First-principles data

## ordered In0.5Ga0.25Sc0.25N [I-4], under biaxial strain of +2.4% in the (100) plane
DFT (PBEsol) results
c: 9.907 Å
mass density: 5.841 g/cm³
average nearest-neighbour interatomic distance: 2.037 Å
shortest In nearest-neighbour distance: 2.165 Å
largest In–ligand distance in the first coordination shell: 2.180 Å
lattice strain perpendicular to the (100) planes: -3.442 %

## NbCrN2 [P4/mmm], +3% uniaxial strain parallel to [100]
DFT (PBEsol) results
c: 4.212 Å
mass density: 7.326 g/cm³
average nearest-neighbour interatomic distance: 2.106 Å
shortest Nb nearest-neighbour distance: 2.106 Å
largest Nb–ligand distance in the first coordination shell: 2.158 Å
avg. transverse strain εT: -0.757 %